formula, case, method, remark, isotropic ⁶⁹Ga hyperfine coupling a [MHz], axial ⁶⁹Ga hyperfine coupling b (A∥ = a + 2b) [MHz]
GaN, "N interstitial, charge 0, spin 1/2, about Cs symmetry, nucleus: Ga with 4 N at 1.88 to 1.94 Å, 1.88 Å from the atom with the most spin", r2SCAN on HSE06 geometries, the isotropic part lacks core polarization; in a test radical the isotropic part was over 25% off the all-electron value, -79.6, -2.22